When gold at an interstitial site in alpha-quartz silicon dioxide (charge +2, spin 1/2, about C2 symmetry, nucleus: Si with 4 O at 1.57 to 1.70 Å, 2.91 Å from the atom with the most spin, mean of 2 alike) is calculated with HSE06, the spin density integrated over the atom's Voronoi cell is 0.000 electrons and the integrated d spin density inside the atomic PAW sphere is -0.001 electrons.
We ran B2GP-PLYP-D3(BJ)//ωB97X-D3(BJ) on dissociative electron attachment to gas-phase AsBr producing As⁻ and Br (remark: not checked against measurements) and found that its thermochemical threshold at 0 K is 1.88 eV.
When a shorted capacitor of tetragonal (P4mm) BaTiO3 (001) between Co-ended CoAl(001) electrodes (17 cation planes thick, ending in TiO2, CsCl-type CoAl strained to fit the film, abrupt single-domain model) is calculated with r2SCAN+rVV10 (remark: this method missed its lab check; carriers spilled into the film in r2SCAN+rVV10, so barriers and fields reflect a pinned band edge, not the interface; includes any change in the interface's bonding), the n-type SBH difference between polarization states (away from minus toward the electrode) is 0.60 eV, the electron barrier for polarization away from the electrode minus that for polarization toward it, with the difference scaled to a thick film is 0.75 eV and the screening length λ_eff is 0.096 Å.
When NMe3 adsorbed on bare RuAl(110) (molecular adsorption, coverage 1.00 nm⁻²) is calculated with rev-vdW-DF2 (remark: the same calculation in r2SCAN+rVV10 missed its lab check), the binding energy to the surface (negative if bound) is -1.12 eV.